crystal; symmetry; case; functional; ionization energy [eV]
Cd2HgTe3(110) surface; Cmc2_1; 13.8 Å film; DFT-LDA; 5.39
In2AlP3; Cmc21; (110) surface, 8.0 Å film; DFT-LDA; 5.72
AlGaN5Sc3(010) surface; Imm2; 6.6 Å film; HSE06 hybrid DFT; 4.58
YLuO3; R-3; (0001) surface, 9.9 Å film; HSEsol; 4.49
GaInTe3(010) surface; Cc; 12.8 Å film; SCAN+rVV10; 5.47
yttrium monoaluminate; -; thin (010)-oriented layer, about 11 Å thick (on the ordered crystal's own axes), with Se for the outermost O; HSE06 hybrid DFT; 5.90
Cd2Pb2Se5Sn(11-20) surface; R-3m; 4.2 Å film; DFT (PBEsol); 5.00
lead monoxide(100) surface; P2_12_12_1; 7.9 Å film; r2SCAN meta-GGA; 4.61
chalcopyrite AGS(110) surface; I-42d; 16.0 Å film; r2SCAN meta-GGA; 6.12
monoclinic Cu2S3Si(010) surface; -; 16.6 Å film; HSE06 hybrid DFT; 6.06
Ge5Sn(100) surface; Cmc2_1; 12.3 Å film, hydrogen-capped; HSE06 hybrid DFT; 4.62
MgAg2TiS4; I-4; (100) surface, 11.3 Å film; r2SCAN meta-GGA; 6.21